DFT results

| formula | case | method | mean Bader charge on Ti atoms [e] | mean Bader charge on Zr atoms [e] | mean Bader charge on Hf atoms [e] | mean Bader charge on O atoms [e] |
|---|---|---|---|---|---|---|
| polar Pca2₁ phase of Hf<sub>0.25</sub>Zr<sub>0.75</sub>O<sub>2</sub> with 3.12 cat.% Ti | stress-free, one quasi-random Zr24Hf7TiO64 cell | r2SCAN+rVV10 | 2.36 | 2.69 | 2.73 | -1.34 |